| Compound | Symmetry | System | Functional | Remark | Result |
|---|---|---|---|---|---|
| α-Al2O3 | R-3c | Tc on Al's site, charge +1, spin 3/2, about C3 symmetry, nucleus: O with 3 Al at 1.86 to 2.01 Å and 1 Tc at 1.96 Å, 1.96 Å from the atom with the most spin, mean of 3 alike | r2SCAN on HSE06 geometries | - | Voronoi atomic spin population ρ 0.121 electrons |
| GaAs | F-43m | interstitial Ni at the As core of the Frank partial of vacancy type, Burgers vector 1/3⟨111⟩, line along ⟨110⟩, fault plane (111), lowest core structure found, one defect per 16.0 Å of line | DFT-r2SCAN | this method missed its lab check in Si; the clean core has a lower form, which was corrected for; includes the potential of a charged line, which depends on the cell | dislocation binding energy for a Fermi level 0.09 eV above the valence band maximum, positive if attractive 1.62 eV; dislocation binding energy for a Fermi level 0.85 eV above the valence band maximum, positive if attractive 1.26 eV |
| Ti-substituted 2H-MoS₂ (P63/mmc, 2% of Mo replaced, N_Ti = 3.7×10²⁰ cm⁻³) | - | layered crystal in bulk form, neutral dopant superlattice, r2SCAN+rVV10 cell parameters of the undoped host, SOC excluded | LAK on r2SCAN+rVV10 geometries | not checked against measurements; its carriers just fill a band of the ordered array, and might be free in a random alloy | doping-induced shift of the lowest sublevel of the split valence band edge -0.419 eV; SW of the lowest VBM sublevel 13 %; valence band edge shift due to doping (second split component from the bottom) 0.106 eV; spectral weight of the second-lowest sublevel of the split valence band edge 86 % |
| Si₂Cl₆* dissociation to 2 SiCl₃* on the Si termination of Mo₃Si(110), precovered with 5.9 Br per nm² | - | 1.35 nm² surface supercell | rev-vdW-DF2 | the layer rearranges into a higher form than its reference, and a lower one may exist; a lower path may have been missed; further bonds break past the saddle | TS bond distance of the cleaving Si–Si bond 2.74 angstrom; rigid-slab imaginary frequency at the first-order saddle point, given as a positive number 65 cm⁻¹; q_Bader(ads) at the TS -0.51 e; zero-point energy correction to the forward activation energy -0.05 eV |
| β-Si₃N₄(0001) with surface densities of 6.0 nm⁻² for NH₂ and 6.0 nm⁻² for NH | - | those unreacted N-H bonds that were held in place (11 per cell) around the step N-H* + MoF6 → N-MoF5* + HF, 1.5 nm² supercell | finite-field PBEsol | not checked against measurements; other bonds also changed, which the equation doesn't show; each bond is taken as a local mode | pre-reaction IR intensity summed over their stretching modes, with the field perpendicular to the surface 151 km/mol |
| gas-phase oxidative addition Ir(MeCp) + SiHCl3 → IrH(SiCl3)(MeCp) | - | - | ωB97M-V//ωB97X-D3(BJ) | this method missed its lab check on transition metals' reaction enthalpies; strong spin-orbit coupling is left out; an atom bridges the metal and another atom in the product | molar reaction enthalpy Δ_rH at T = 298 K -360.6 kJ/mol; Gibbs free energy of reaction at 100 °C and 1 bar -288.3 kJ/mol; Gibbs free energy of reaction at 200 °C and 1 bar -268.1 kJ/mol; Gibbs free energy of reaction at 300 °C and 1 bar -247.8 kJ/mol; Gibbs free energy of reaction at 400 °C and 1 bar -227.6 kJ/mol |
| bare Cu(110) surface | - | surface Cu atom (bonded to 7 Cu, and to C of the adsorbate; 0.1 Å above the adsorbate-free surface's top heavy atom) beside the adsorbed product of the step AlMe3 → AlMe2* + Me*, surface coverage 0.93 nm⁻² | r2SCAN ΔSCF on r2SCAN+rVV10 geometries | its lab check passed, but had no case like this; the product may have lower forms | Cu 2p3/2 BE (vs. E_F, one-point calibration to experiment) 932.52 eV; Cu 2p3/2 BE shift from the substrate signal -0.28 eV; Cu 2p3/2 initial-state shift vs. the substrate line -0.39 eV; relaxation contribution to the Cu 2p3/2 chemical shift with respect to the substrate peak 0.11 eV |
| gaseous Si(OMe)3(dmae) | - | name: (2-dimethylaminoethoxy)trimethoxysilane | binary-encounter-Bethe (BEB) theory on Hartree-Fock orbitals with an ωB97M-V threshold | not checked against measurements | Maxwell-averaged electron ionisation rate coefficient ⟨σv⟩ at T_e = 2 eV 5.2e-16 m³/s; Maxwell-averaged electron ionisation rate coefficient ⟨σv⟩ at T_e = 3 eV 4.1e-15 m³/s; Maxwell-averaged electron ionisation rate coefficient ⟨σv⟩ at T_e = 5 eV 2.9e-14 m³/s; Maxwell-averaged electron ionisation rate coefficient ⟨σv⟩ at T_e = 10 eV 1.7e-13 m³/s |
| Si diffusion in bulk hcp Ru | - | - | RPBE | the same calculation in r2SCAN missed its lab check | relative energy of substitutional Si, referenced to the most stable Si state there 0.00 eV; energy difference between the substitutional Si–vacancy pair on Ru sites and the most stable state of Si there 2.38 eV |
| carbon adatom on oxygen-precovered molybdenum (321) (18.9 × 10¹⁴ O atoms/cm²) | - | 1.11 nm² surface supercell | rev-vdW-DF2 | this method missed its lab check on clean surfaces; the surface itself rearranges; the layer rearranges into a higher form than its reference, and a lower one may exist; the layer has a lower arrangement that the search missed; may include a further rebuilding of the surface | formation energy ΔE_f with respect to gaseous CH₄ and H₂ 0.82 eV; adsorption energy difference from the bare surface (positive if weaker) -0.17 eV |
| Al(CH3CH(CH2)CH3)2(dmap) adsorbed on Al/Cu-terminated θ-CuAl2(101) | - | dmap: 1-dimethylamino-2-propoxide | rev-vdW-DF2 | this method missed its lab check | chemisorption or physisorption energy (negative if bound) -1.69 eV; ΔE_f (vs. Al(s), CH₄(g), H₂O(g), NH₃(g), H₂(g)) 6.39 eV |
| zinc-blende BP | F-43m | Cu on B's site, charge -2, no free-carrier scattering, 1e20 defects/cm³ | HSE06 (partly with r2SCAN force constants) + T-matrix and Boltzmann transport | the same calculation in r2SCAN missed its lab check on dopants that give free carriers; from a small supercell, whose images affect the defect strongly | κ_ph at room temperature for a 20 nm phonon-boundary scattering length 26.6 W/m·K; κ_ph at room temperature for a 100 nm phonon-boundary scattering length 57.0 W/m·K; κ_ph at room temperature for a 1000 nm phonon-boundary scattering length 93.6 W/m·K |